{"compound": "O11Sr4Ti4", "space_group": "Pmm2, No. 25", "system": "nitrogen dopant on an oxygen site (N(O)) (site 1 of 5), substitution level 1/22", "method": "SevenNet-l3i5 (machine-learned potential)", "substitution energy [eV]": 2.83}
{"compound": "ordered Zr0.5Ti0.5SeTe", "space_group": "P2/m, No. 10", "system": "two-dimensional (2D) nanosheet, thickness of 2 layers", "method": "TASK", "work function [eV]": 4.96}